DFT results

Y3Fe4Si4 (space group I-43m); DFT-r2SCAN; mean Bader atomic volume of yttrium 15.9 Å^3; mean Bader atomic volume of iron 14.1 Å^3; mean Bader atomic volume of silicon 21.0 Å^3
SrNi4Si2 (space group I4/mcm); DFT-r2SCAN; mean Bader atomic volume of strontium 16.5 Å^3; mean Bader atomic volume of nickel 12.7 Å^3; mean Bader atomic volume of silicon 15.3 Å^3
Tl2InNpI6 (space group R3); r2SCAN+U; mean Bader atomic volume of thallium 35.3 Å^3; mean Bader atomic volume of indium 33.2 Å^3; mean Bader atomic volume of neptunium 23.9 Å^3; mean Bader atomic volume of iodine 54.2 Å^3
MgNiSi2O6 (space group Pbca); r2SCAN+U; mean Bader atomic volume of magnesium 4.5 Å^3; mean Bader atomic volume of nickel 9.7 Å^3; mean Bader atomic volume of silicon 2.8 Å^3; mean Bader atomic volume of oxygen 14.0 Å^3
Ag5Au6Ge (space group Immm); DFT-r2SCAN; mean Bader atomic volume of silver 15.8 Å^3; mean Bader atomic volume of gold 19.1 Å^3; mean Bader atomic volume of germanium 15.6 Å^3
Sc2IrPdIn4 (space group Amm2); DFT-r2SCAN; mean Bader atomic volume of scandium 12.8 Å^3; mean Bader atomic volume of iridium 26.5 Å^3; mean Bader atomic volume of palladium 23.1 Å^3; mean Bader atomic volume of indium 22.2 Å^3
CeThN2Te (space group I4mm); DFT-r2SCAN; mean Bader atomic volume of cerium 18.6 Å^3; mean Bader atomic volume of thorium 20.6 Å^3; mean Bader atomic volume of nitrogen 13.6 Å^3; mean Bader atomic volume of tellurium 40.2 Å^3
Ag6Au5Sb (space group Immm); DFT-r2SCAN; mean Bader atomic volume of silver 16.3 Å^3; mean Bader atomic volume of gold 19.5 Å^3; mean Bader atomic volume of antimony 20.8 Å^3
PtGa2Al (space group Cmcm); DFT-r2SCAN; mean Bader atomic volume of platinum 26.9 Å^3; mean Bader atomic volume of gallium 15.0 Å^3; mean Bader atomic volume of aluminum 8.7 Å^3
C10H8Cl2N2S2Sn (space group C2/c); r2SCAN+rVV10; mean Bader atomic volume of nitrogen 13.6 Å^3; mean Bader atomic volume of hydrogen 6.3 Å^3; mean Bader atomic volume of tin 13.3 Å^3; mean Bader atomic volume of carbon 10.4 Å^3; mean Bader atomic volume of sulfur 30.3 Å^3; mean Bader atomic volume of chlorine 33.0 Å^3
Au2NbAl (space group P4/mmm); DFT-r2SCAN; mean Bader atomic volume of gold 22.5 Å^3; mean Bader atomic volume of niobium 15.0 Å^3; mean Bader atomic volume of aluminum 6.8 Å^3
Pd9PtAu2 (space group P4/mmm); DFT-r2SCAN; mean Bader atomic volume of palladium 14.8 Å^3; mean Bader atomic volume of platinum 16.9 Å^3; mean Bader atomic volume of gold 17.2 Å^3